Within DFT-r2SCAN, crystalline V3NbN4 on amorphous ZrO2 (remark: a learned potential made the glass; this method failed its lab check) is found to have a WF_eff of 3.689 eV.
Within DFT-r2SCAN, a crystalline Nb3Hf/amorphous Al2O3 stack, with 2 interfacial O atoms per nm² (remark: a learned potential made the glass; this method failed its lab check) is found to have a WF_eff of 3.961 eV.
Within DFT-r2SCAN, a CoPt/amorphous HfSiO4 stack (remark: a learned potential made the glass; this method failed a lab check: effective work function on HfO₂) is found to have a WF_eff of 4.900 eV.
a crystalline W3Be/amorphous ZrO2 stack, with 2 interfacial O atoms per nm² was studied in DFT-r2SCAN (remark: a learned potential made the glass; this method failed its lab check), where its WF_eff equals 4.147 eV.
a crystalline TaTiN2/amorphous Al2O3 stack, with 2 interfacial O atoms per nm² was studied in DFT-r2SCAN (remark: a learned potential made the glass; this method failed its lab check), where its WF_eff equals 3.787 eV.
Within DFT-r2SCAN, a crystalline Ni3Ir/amorphous HfO2 stack, with 2 interfacial O atoms per nm² (remark: a learned potential made the glass; this method failed its lab check) is found to have a WF_eff of 5.103 eV.
a Nb3Ir/amorphous Al2O3 stack was studied in DFT-r2SCAN (remark: a learned potential made the glass; this method failed a lab check: effective work function on HfO₂), where its WF_eff equals 4.025 eV.
a largely disordered PbTi/amorphous ZrO2 stack, with 2 interfacial O atoms per nm² was studied in DFT-r2SCAN (remark: a learned potential made the glass; this method failed its lab check), where its WF_eff equals 3.729 eV.
a crystalline W3HfC4/amorphous HfO2 stack, with 4.5 interfacial O atoms per nm² was studied in DFT-r2SCAN (remark: a learned potential made the glass; this method failed its lab check), where its WF_eff equals 4.062 eV.
Within DFT-r2SCAN, W3Co on amorphous SiO2 (remark: a learned potential made the glass) is found to have a WF_eff of 4.179 eV and a metal work function after separation from the dielectric of 4.317 eV.
a ReZn/amorphous HfO2 stack was studied in DFT-r2SCAN (remark: a learned potential made the glass; this method failed a lab check: effective work function on HfO₂), where its WF_eff equals 3.785 eV.
a crystalline AuRu/amorphous HfO2 stack, with 4.5 interfacial O atoms per nm² was studied in DFT-r2SCAN (remark: a learned potential made the glass; this method failed its lab check), where its WF_eff equals 5.616 eV.
Within DFT-r2SCAN, a crystalline MoTaC2/amorphous ZrO2 stack (remark: a learned potential made the glass; this method failed its lab check) is found to have a WF_eff of 4.094 eV.
a crystalline MoRu/amorphous HfSiO4 stack, with 4.5 interfacial O atoms per nm² was studied in DFT-r2SCAN (remark: a learned potential made the glass; this method failed its lab check), where its WF_eff equals 4.862 eV.
a Ta3Ni/amorphous HfO2 stack was studied in DFT-r2SCAN (remark: a learned potential made the glass; this method failed a lab check: effective work function on HfO₂), where its WF_eff equals 3.848 eV.
a crystalline Nb3AlN4/amorphous HfO2 stack, with 2 interfacial O atoms per nm² was studied in DFT-r2SCAN (remark: a learned potential made the glass; this method failed its lab check), where its WF_eff equals 4.134 eV.
crystalline V on amorphous Al2O3 with 4.5 O/nm² between them was studied in DFT-r2SCAN (remark: a learned potential made the glass; this method failed its lab check), where its WF_eff equals 4.137 eV.
Within DFT-r2SCAN, a TaSi/amorphous ZrO2 stack (remark: a learned potential made the glass; this method failed a lab check: effective work function on HfO₂) is found to have a WF_eff of 4.058 eV.
Within DFT-r2SCAN, crystalline Os3Hf on amorphous Al2O3 with 7 O/nm² between them (remark: a learned potential made the glass; this method failed its lab check) is found to have a WF_eff of 4.813 eV.
Within DFT-r2SCAN, a Cr3Ta/amorphous SiO2 stack (remark: a learned potential made the glass) is found to have a WF_eff of 3.955 eV, a metal work function after separation from the dielectric of 4.009 eV and an ideal work of separation with unrelaxed surfaces of 2.105 J m-2.
crystalline Mo3Hf on amorphous HfO2 with 2 O/nm² between them was studied in DFT-r2SCAN (remark: a learned potential made the glass; this method failed its lab check), where its WF_eff equals 3.845 eV.
Within DFT-r2SCAN, a crystalline PtRu/amorphous Al2O3 stack, with 2 interfacial O atoms per nm² (remark: a learned potential made the glass; this method failed its lab check) is found to have a WF_eff of 5.398 eV.
a largely disordered Sr/amorphous ZrO2 stack, with 2 interfacial O atoms per nm² was studied in DFT-r2SCAN (remark: a learned potential made the glass; this method failed its lab check), where its WF_eff equals 3.428 eV.
Within DFT-r2SCAN, a W3In/amorphous Al2O3 stack (remark: a learned potential made the glass; this method failed a lab check: effective work function on HfO₂) is found to have a WF_eff of 4.133 eV.
Within DFT-r2SCAN, a PbTa/amorphous SiO2 stack (remark: a learned potential made the glass) is found to have a WF_eff of 4.092 eV, a metal work function after separation from the dielectric of 4.117 eV and an ideal work of separation with unrelaxed surfaces of 0.035 J m-2.
Within DFT-r2SCAN, a crystalline Hf3WN4/amorphous Al2O3 stack (remark: a learned potential made the glass; this method failed its lab check) is found to have a WF_eff of 4.808 eV.
a largely disordered Sr/amorphous HfO2 stack, with 7 interfacial O atoms per nm² was studied in DFT-r2SCAN (remark: a learned potential made the glass; this method failed its lab check), where its WF_eff equals 3.319 eV.
PtZn on amorphous HfO2 was studied in DFT-r2SCAN (remark: a learned potential made the glass; this method failed a lab check: effective work function on HfO₂), where its WF_eff equals 4.266 eV.
Within DFT-r2SCAN, crystalline W3MoN4 on amorphous HfO2 with 2 O/nm² between them (remark: a learned potential made the glass; this method failed its lab check) is found to have a WF_eff of 4.355 eV.
Within DFT-r2SCAN, a Mn3Si/amorphous Al2O3 stack (remark: a learned potential made the glass; this method failed a lab check: effective work function on HfO₂) is found to have a WF_eff of 4.183 eV.
Within DFT-r2SCAN, a crystalline Mo3HfN4/amorphous HfSiO4 stack, with 2 interfacial O atoms per nm² (remark: a learned potential made the glass; this method failed its lab check) is found to have a WF_eff of 4.656 eV.
Within DFT-r2SCAN, a crystalline NbRh/amorphous HfO2 stack, with 7 interfacial O atoms per nm² (remark: a learned potential made the glass; this method failed its lab check) is found to have a WF_eff of 4.488 eV.